Computed values

crystal	space group	system	method	remark	ω<sub>max</sub>(Γ) [cm^-1]
In2GaAs3	I-4m2	-1.2% biaxial strain in the (001) plane	PBEsol	without LO-TO splitting	244
HfTiO4	I-4m2	at 20 GPa	vdW-DF-cx	without LO-TO splitting	767
Ti<sub>2</sub>HfCN<sub>2</sub>	I4/mmm, No. 139	-	PBEsol	without LO-TO splitting	654
PtPdGa<sub>2</sub>	P4/mmm, No. 123	-	AM05	without LO-TO splitting	201
ZrSiC2	P63mc	-	PET-OMat-S (machine-learned potential)	without LO-TO splitting	775
InLiO	P4/mmm	+1.5% biaxial strain in the (001) plane, other dimensions held	MACE-MPA-0 (machine-learned potential)	without LO-TO splitting	353
Pt<sub>7</sub>NiGe<sub>2</sub>Si<sub>6</sub>	Pm, No. 6	-	SevenNet-0 (machine-learned potential)	without LO-TO splitting	378
La<sub>2</sub>LuTaO<sub>7</sub>	Cmmm, No. 65	-	MACE-MPA-0 (machine-learned potential)	without LO-TO splitting	707